First-principles data

Crystal  Symmetry  Method  Remark  Energy of mixing from Ca2SCl2 and Sr2SCl2 in the R-3m structure [meV/atom]
ordered Sr1.5Ca0.5SCl2  Pm  LDA (VWN)  doubtful: it includes the strain energy of another functional's geometry  6.141